Ga on Al's site next to Zn on Al's site in alpha-Al2O3 (R-3c) (charge +1, spin 1, about C1 symmetry, nucleus: Zn with 6 O at 1.92 to 2.23 Å, part of the defect, 2.23 Å from the atom with the most spin) was studied in PBEsol on HSE06 geometries (remark: HSE06, which gave the structure, may spread the hole too far), where its quadrupole coupling eQVzz/h of ⁶⁷Zn equals -8.00 MHz and its net spin on the atom (in its Voronoi cell) equals 0.192 electrons. The Zn_Al-Be_Al associate in AlN (charge +1, spin 3/2, about Cs symmetry, nucleus: Zn with 4 N at 1.91 to 2.17 Å, part of the defect, 5.13 Å from the atom with the most spin) was studied in DD-PBE0 on HSE06 geometries (remark: a lower, rearranged state exists; a state with opposed spins is lower; the ground state is unsure), where its quadrupole coupling eQVzz/h of ⁶⁷Zn equals -44.9 MHz and its net spin on the atom (in its Voronoi cell) equals 0.104 electrons.